First-principles data

crystal	system	functional	remark	combined formation (lowest) and long-range migration energy, E_f + E_b, in the +1 charge state [eV]
interstitial H in amorphous In-Ga-O with an In/Ga atomic ratio of 2/1	structure 5, 180 atoms per cell, E_F = E_C, μ = ½E(H2)	r2SCAN	a learned potential made the glass; the activation energy is too high, to judge by measurements	-0.14
a-In-Sn-Zn-O (In:Sn:Zn = 4:1:1) containing an H_i defect	averaged over samples, E_F at the CBM, relative to ½H2	r2SCAN	a learned potential made the glass; the activation energy is too high, to judge by measurements on In-Ga-Zn oxides	-0.41
interstitial H in amorphous In-Hf-O with an In/Hf atomic ratio of 5/1	structure 5, 155 atoms per cell, E_F = E_C, μ = ½E(H2)	HISS	a learned potential made the glass; the activation energy is too high, to judge by measurements on In-Ga-Zn oxides	0.49
a-In-Ga-Zn-O (In:Ga:Zn = 10:1:1) containing an H_i defect	structure 5, 177 atoms per cell, E_F = E_C, μ = ½E(H2)	r2SCAN	a learned potential made the glass; the activation energy is too high, to judge by measurements	-0.53